First-principles data

- clean Ir(111), ordered monolayer of the phosphonic acid C7H9O3P (R-PO(OH)2 → RPO3H* + ½ H2, R = benzyl): r²SCAN+rVV10 on rev-vdW-DF2 geometries (remark: this kind of calculation missed its lab check) packing density with the lowest energy per molecule (out of 3.93, 4.49 and 5.24) 3.93 molecules/nm²
- bare Cu(110), ordered monolayer of the phosphonic acid C10H6F17O3P (R-PO(OH)2 → RPO3H* + ½ H2, R = 1H,1H,2H,2H-perfluorodecyl): r²SCAN+rVV10 on rev-vdW-DF2 geometries (remark: this kind of calculation missed its lab check) packing density with the lowest energy per molecule (out of 2.79, 3.19 and 3.72) 3.72 molecules/nm²
- bare Rh(111), ordered monolayer of the phosphonic acid C11H23O3P (R-PO(OH)2 → RPO3H* + ½ H2, R = undec-10-enyl): BEEF-vdW on rev-vdW-DF2 geometries (remark: this kind of calculation missed its lab check) packing density with the lowest energy per molecule (out of 3.22, 4.02 and 4.6) 3.22 molecules/nm²
- adsorbate-free rutile-type TiO2(110), ordered monolayer of the thiol C10H5F17S (R-SH → RS* + H*, R = 1H,1H,2H,2H-perfluorodecyl, H* on a surface anion): rev-vdW-DF2 (remark: this kind of calculation missed its lab check; sensitive to the slab's thickness; at one density or more, protons moved, so the layer isn't quite the equation's product) packing density with the lowest energy per molecule (out of 2.09, 2.61 and 3.49) 2.09 molecules/nm²
- clean Pt(111), ordered monolayer of the sulfonic acid C18H38O3S (R-SO3H → RSO3* + ½ H2, R = octadecyl): rev-vdW-DF2 (remark: this kind of calculation missed its lab check; at one density or more, includes a rearrangement of the surface) packing density with the lowest energy per molecule (out of 3.75, 4.28 and 5) 4.28 molecules/nm²
- adsorbate-free rutile-type GeO2(110), ordered monolayer of the carboxylic acid C13H26O2 (R-COOH → RCOO* + H*, R = dodecyl, H* on a surface anion): r²SCAN+rVV10 on rev-vdW-DF2 geometries (remark: this kind of calculation missed its lab check; sensitive to the slab's thickness; at one density or more, protons moved, so the layer isn't quite the equation's product) packing density with the lowest energy per molecule (out of 2.8, 3.74 and 4.2) 2.80 molecules/nm²
- diamond(111), with one H on each top C atom, ordered monolayer of the alkene C6H12 (C-H* + R-CH=CH2 → C-CH2CH2R*, R = butyl): r²SCAN+rVV10 on rev-vdW-DF2 geometries (remark: this kind of calculation missed its lab check) packing density with the lowest energy per molecule (out of 3.65, 4.56 and 5.21) 4.56 molecules/nm²
- bare (110)-oriented RuAl surface, ordered monolayer of the carboxylic acid C7HF5O2 (R-COOH → RCOO* + ½ H2, R = pentafluorophenyl): optB88-vdW on rev-vdW-DF2 geometries (remark: this kind of calculation missed its lab check; r2SCAN+rVV10's magnetism here may be an artefact) packing density with the lowest energy per molecule (out of 2.66, 3.19 and 3.99) 3.99 molecules/nm²